Hf5ZrC5 (Cm) / r2SCAN / shear modulus: 163 GPa / Young's modulus: 386 GPa